We ran CCSD(T)//ωB97X-D3(BJ) on the gas-phase dissociative ionization e⁻ + MnMe(CO)3 → Mn(CO)3 + CH3⁺ + 2 e⁻ (remark: not checked against measurements; some of this molecule's thresholds have a large triples correction; a ground state's spin is unsure; spin-contaminated) and found that its thermochemical threshold at 0 K is 12.34 eV.

When the reaction O-H* + TiBr4 → O-TiBr3* + HBr (first ligand exchange) on hydroxylated α-Al2O3 (0001) with a bridging OH density of 15.3 nm⁻² (1.37 nm² surface cell) is calculated with HSE06-D3(BJ)//r2SCAN+rVV10 (remark: not checked against measurements), the energy of adsorption of the unreacted species (exothermic taken as negative) is -1.94 eV, the overall reaction energy ΔE (isolated reactants → isolated products) is -1.08 eV, the net energy change from isolated reactants to isolated products at the most favorable site examined is -1.72 eV, the net energy change for adsorption plus surface reaction, starting from separated reactants and excluding product desorption is -1.62 eV and the energy of desorption of the volatile reaction product is 0.53 eV.

We ran rev-vdW-DF2 on dissociation of adsorbed cyclo[CH(SiH3)CHCHCHCH] into adsorbed Cp and adsorbed SiH3 on Mo/Si-terminated tetragonal MoSi2(110) (remark: the barrier may be far too high, as the path may not begin at the reactant's lowest pose) and found that its d(Si–C) at the transition state for the bond being cleaved is 2.30 Å, its imaginary frequency of the transition state (magnitude, rigid slab) is 166 1/cm, its q_Bader(ads) at the TS is -1.35 e and its ΔZPE‡ (forward) is -0.10 eV.

When S at the Σ = 9 (114)[1-10] symmetric tilt grain boundary in bcc W (interstitial solute, N/A = 4.69 nm⁻²) is calculated with r2SCAN (remark: the solute changed the boundary's structure), the d_min(S-W) is 2.32 Å, the q_Bader(S solute) is -1.27 e and the normal expansion relative to the clean grain boundary is 0.42 Å.

We ran r2SCAN on Ta substituted at the Ti position in non-crystalline Ti38B25N37 (avg. over sites) (remark: not checked against measurements; a learned potential made the glass; sites were chosen for an easy hop of the host's atom) and found that its binding energy to a neighboring Ti vacancy (positive = attractive) is 0.10 eV, its energy barrier for hopping into an adjacent Ti vacancy is 1.72 eV and its Ea(vacancy hop) − Ea(Ti self-hop), from barrier difference minus vacancy binding is 0.42 eV.

We ran PBEsol at r2SCAN's lattice on a Hf substitutional on Ge complexed with a H interstitial in α-quartz germanium dioxide (charge +1, C1 symmetry, local vibrational mode: the highest of 3, mainly a stretch of O-H) (remark: rough, as the stretch pulls hard on its neighbours) and found that its harmonic vibrational wavenumber is 2404 1/cm.

When Os on Ti's site in tetragonal SrTiO3 (I4/mcm) (net spin 1 μB at charge +3 and 2 μB at charge +2) is calculated with HISS (remark: depends on the cell's size; may include a distortion of the host itself; such values missed their lab check), the PL band width W(0 K) for electron capture by the +3 state is 0.57 eV.

When an intermediate of the gas-phase ligand exchange Ni(CH2CHCH2)Cp + Ga(CH3)3 → Ni(CH3)Cp + Ga(CH2CHCH2)(CH3)2 (spin multiplicity 1, containing both the breaking and the forming bonds) is calculated with PBE0-D3(BJ)//ωB97X-D3(BJ) (remark: not checked against measurements), the enthalpy relative to the separated reactants at 298 K is 36.1 kJ/mol.

We ran r2SCAN + T-matrix and Boltzmann transport on a Fe interstitial in β-gallium oxide (C2/m) (defect charge +3, spin moment 5 μB, concentration 1·10²⁰ cm⁻³, neglecting scattering by free electrons and holes) (remark: this method missed its lab check on dopants that give free carriers; the defect's scattering is probably a little low; leaves out scattering by the defect's spin or reorientation; the longest shear waves are probably too slow) and found that its average phonon-defect scattering rate at 1 THz due to force-constant changes only is 2.3 ns⁻¹.

We ran HSE06 ΔSCF on r2SCAN geometries on a Ti substitutional on Si complexed with interstitial C in 4H-silicon carbide (4H polytype, charge 0, on the Si site with 4 C at 1.88 to 1.89 Å and the C site with 4 Si at 1.89 Å, atom: C with 1 C at 1.34 Å, 1 Si at 1.73 Å and 1 Ti at 2.01 Å, part of the defect) (remark: such values missed their lab check; less sure, as charge may have moved towards the hole) and found that its C 1s core-level shift with respect to the site-averaged pristine bulk value is 0.69 eV.

When the reaction O-VCl3* + H2O + H2O → O-VCl2(OH)* + HCl + H2O (co-reactant's ligand exchange; following O-H* + VCl4 → O-VCl3* + HCl; the grafted V is bonded to one O and one OH of the surface) on α-cristobalite SiO2(101) surface with a single-silanol density of 4.9 nm⁻² (surface cell area 1.63 nm²) is calculated with r2SCAN+rVV10, the q_Bader of the reacting V atom at the TS is 2.04 e and the q_Bader of the reacting Cl atom at the TS is -0.49 e.

When the etch step HF(g) → F (on 1 Zr) + H (on 1 O) (HF splitting its H-F bond, starting over Zr and O) on hydroxylated monoclinic ZrO2(-111) with terminal OH at 2.3, bridging OH at 2.3 and H2O at 2.3 per nm² (1.33 nm² supercell) is calculated with r2SCAN+rVV10 (remark: so low a frequency is only rough), the lower limit on the imaginary-mode frequency νi at the saddle point is 89 1/cm.

When Ti substituting for Sc at the coincidence interface of Al3Sc(111) with Ti(0001) (interfacial solute density of one atom per 0.87 nm², 1:4 surface cells in coincidence at 0°, titanium layer strained by -1.6% and -1.6%) is calculated with r2SCAN (remark: not checked against measurements; an idealized interface, with no sites tried inside the Ti), the solute segregation energy to the energetically preferred site from a substitutional site in bulk Al3Sc (negative if bound) is -0.34 eV.

We ran RPBE on r2SCAN geometries on Si diffusion via vacancies in rhodium aluminide (Pm-3m) (Al-site substitutional–vacancy pair, vacancy also on the Al site) (remark: the same calculation in r2SCAN missed its lab check) and found that its activation energy of diffusion at a fixed vacancy concentration is 1.76 eV.

We ran LAK on r2SCAN geometries on a Ga atom (bonded to 4 O; 3.15 Å from the defect) at an O vacancy holding two H (charge +2; as one H on metal and a hydroxyl; the missing O was bonded to 3 Ga; nearest metals Ga at 1.8 Å, Ga at 2.1 Å, Ga at 2.1 Å, Ga at 3.1 Å and Ga at 3.6 Å) in a-In-Ga-O (cation ratio In:Ga = 1:5) (remark: such values missed their lab check; a learned potential made the glass) and found that its ⁷¹Ga quadrupolar coupling constant C_Q is -17.6 MHz.

We ran r2SCAN with HSE06 band edges on a Ge substitutional on Zr in zirconium silicate (I4_1/amd) (remark: such peaks were too low in GaN) and found that its emission maximum assuming radiative hole capture by a center of charge -2 is 2.76 eV.

When an O atom (bonded to 3 In; 3.52 Å from the defect) at an O vacancy holding one H (charge +1; as H on metal; the missing O was bonded to 3 In; nearest metals In at 2.0 Å, In at 2.0 Å, In at 2.2 Å, Zn at 3.3 Å and In at 3.6 Å) in a-In-Zn-O (cation ratio In:Zn = 5:1) is calculated with r2SCAN (remark: such values missed their lab check; a learned potential made the glass), the ¹⁷O quadrupolar coupling constant C_Q is 3.40 MHz and the electric field gradient asymmetry parameter is 0.55.

When w-ZnO:Mn with Mn at 16.7% of cation sites (relaxed lattice parameters and positions (zero stress), one Zn40Mn8O48 SQS, no configurational averaging) is calculated with LDA (remark: not checked against measurements), the unit-cell parameter a is 3.202 Å and the c-axis lattice parameter is 5.185 Å.

When C-doped GaAlAs2 (P-4m2, 6.25% of Al sites substituted, 6.8×10²⁰ cm⁻³) (ordered alloy supercell, periodic charge-neutral doping, pristine r2SCAN lattice constants, SOC not included) is calculated with r2SCAN (remark: not checked against measurements), the theoretical mean energy of the minority-spin in-gap impurity band above the valence band maximum is 1.30 eV, the theoretical lower edge of the spin-down (minority) in-gap impurity band relative to EV is 0.90 eV, the theoretical top of the spin-down (minority) in-gap impurity band, referenced to the valence band top is 1.41 eV, the electron filling of the in-gap impurity band (minority spin) is 11 %, the fraction of the minority-spin in-gap impurity band localized on C is 20 % and the contribution from the neighbours of C to the impurity band in the band gap (minority spin) is 34 %.

When an O vacancy in the near-interface region of amorphous SiO2 on a single MoS2 layer (2-coordinated site (all Si) in amorphous SiO2, 5.1 Å away from interface 1) is calculated with HISS (remark: one site in one model; not converged with the cell's size; the same calculation in HSE06 missed its lab check), the Hubbard U of the defect level, U_eff, with q = +1 as the middle charge state is -1.22 eV.

We ran rev-vdW-DF2 on an ordered monolayer of the phosphonic acid C12H27O3P (R-PO(OH)2 → RPO3* + H2, R = dodecyl) on bare Al(111) (4.84 molecules per nm², 1 per cell) (remark: not checked against measurements; a thicker slab binds a little more weakly; the molecules pull a cation off the surface, and may etch it) and found that its average reaction energy per adsorbate (uncoated surface and gas as reference, negative = favourable) is -4.81 eV and its energy change per unit area on reaction of the gas with the uncoated surface (negative if energy is released) is -23.3 eV/nm².

When substitutional Na in carbon (Fd-3m) (total spin moment of 3 μB in the 0 charge state and 2 μB in the -1 charge state) is calculated with HISS (remark: the spin is unsure; such values missed their lab check), the vertical luminescence energy for conduction-band electron capture, initial defect charge 0 is 2.15 eV, the vertical defect-to-conduction-band transition energy, initial charge -1 is 2.49 eV, the Eem^vert (h⁺ capture, initial q = -1) is 3.53 eV and the vertical optical transition energy for hole ionization at q = 0 is 3.87 eV.

We ran HISS on an N vacancy with 2 H atoms added near the interface between Al2O3 and Al0.25Ga0.75N(0001) (in the Al0.25Ga0.75N, 1.5 Å away from interface 1 with Al2O3, gallium face (0001)) (remark: one site in one model; the defect moves or rebonds away from this site; includes a wider rearrangement of the stack; an unsure charge correction; its depth differs with its charge; not checked against measurements) and found that its binding energy against dissociation into 2 free H atoms (positive = bound), with charge +2 conserved is 3.54 eV.

When a free-standing 1.14 nm thick (110) film of WSi2 (I4/mmm) (5 atomic layers, with 5.6 N atoms/nm² adsorbed in an ordered layer on the top face, 300 K, current along [1-1-1]) is calculated with r2SCAN (remark: not checked against measurements), the ballistic conductance per unit width for a Fermi level shift of -0.2 eV is 6.91 G₀/nm, the ballistic conductance per unit width for a Fermi level shift of -0.1 eV is 6.07 G₀/nm, the ballistic conductance per unit width for a Fermi level shift of +0.1 eV is 5.75 G₀/nm and the ballistic conductance per unit width for a Fermi level shift of +0.2 eV is 5.01 G₀/nm.